| crystal | symmetry | case | method | remark | result |
|---|---|---|---|---|---|
| BiNa₂SbSe₄ (141) surface | P2₁/c | - | r2SCAN | - | E_surf 0.28 J m-2 |
| AlCdAgTeSe₂ | C222₁ | gap: HSE06, wavelength: 248, period: 100, width: 30, height: 150 | an index that was given by hand | with an index that was given by hand | WGP extinction ratio at 248 nm 63.7 dB; thin-film refractive index (n) at λ = 248 nm 2.76; imaginary part of the film's refractive index at 248 nm 1.61 |
| K2AuAl3Te6 | Ibam | - | r2SCAN | - | mean atomic volume 32.4 Å³/atom |
| WAl₂O₆ | P3̄1m | - | r2SCAN | - | bulk elastic modulus 270 GPa |